Task: estimate the r2SCAN+D3(BJ) result for the (100) surface of GaAs in P42/mnm (17.3 Å film).
Answer: ionization potential (IP) 5.28 eV
Measurements on GaAs (F-43m) find an ionisation energy of 5.34 eV (single crystal, (100) face, c(4x4) reconstruction).

Q: What does r2SCAN give for SrPtO3 in #148?
A: The formation energy is -1.62 eV atom⁻¹.

Q: What does PET-OMat-S (machine-learned potential) give for the (10-10) surface of MgCu2 in P63/mmc (12.8 Å film)?
A: The surface formation energy is 1.19 J/m^2.

Task: estimate the vdW-DF-cx result for LaIr2 in Fd-3m.
Answer: formation energy -0.72 eV atom⁻¹

Task: estimate the PBEsol result for ordered Hg0.4Zn0.6Se in #44 (remark: doubtful: the gap is so narrow that the bands may be inverted).
Answer: hole effective mass (harmonic mean over directions) 0.076 mₑ

Task: estimate the r2SCAN result for a potassium-for-calcium substitution (KCa) in BaSrCaFeO6 in #216 (sublattice concentration 1/4).
Answer: cell parameter a 8.205 Å, ⟨dNN⟩ (dopant site, 6-fold coordination) 2.441 Å and relative variation of the volume per atom 2.395 %

Task: estimate the HISS result for a neutral yttrium vacancy defect (VY) in YScCu in #157 (supercell size: 27 atoms).
Answer: density of states within about 0.4 eV of the Fermi energy 0.582 states/eV per atom

Q: What does AM05 give for a tin-for-germanium substitution (Sn_{Ge}) in V7Ge in #200 (sublattice concentration 1/4)?
A: The density of states within about 0.4 eV of the Fermi energy is 1.082 states/eV per atom.

Q: What does PBEsol+SOC give for a chromium-for-silicon substitution (CrSi) in stishovite (SiO2) (sublattice concentration 1/16)?
A: The net μ_spin per cell is 1.999 μ_B, the largest on-site spin moment is 1.913 μ_B and the largest orbital moment magnitude on any atom is 0.035 μ_B.

Q: What does r2SCAN give for a neutral oxygen vacancy defect (VO) (next to 2 Mg and 2 Ni) in MgNi2O5 in #20 (supercell size: 32 atoms)?
A: The average displacement of first-nearest-neighbor atoms away from the defect site is 0.030 Å and the largest host-atom relaxation distance is 0.616 Å.

Q: What does SG4 give for Sr2PtNi3Ge4 in #21?
A: The density of states within about 0.4 eV of the Fermi energy is 0.568 states/eV per atom.

Q: What does HSE06 give for an ordered Si0.5Ge0.25Sn0.25(010) slab in #42 (H-passivated thin film, t = 9.7 Å)?
A: The electron affinity is 3.49 eV.

Task: estimate the PBEsol+DMFT result for Ba3MnNb2O9 in #164.
Answer: maximum long-time d-shell magnetic moment in the paramagnetic phase 4.796 μ_B and instantaneous d-shell moment (maximum over sites) 4.817 μ_B

Q: What does PBEsol give for neutral indium on the copper site (InCu) in CuInTe2 in #160 (supercell size: 28 atoms)?
A: The density of states within about 0.4 eV of the Fermi energy is 0.282 states/eV per atom.

Q: What does LDA give for a silver-for-gold substitution (AgAu) in Mg2AuSn in #123 (sublattice concentration 1/8)?
A: The density of states within about 0.4 eV of the Fermi energy is 0.337 states/eV per atom.

Q: What does HSE06 give for a two-dimensional (2D) nanosheet of PbGe2Br6 in #12 (1-layer-thick film)?
A: The electron band mass is 0.30 mₑ.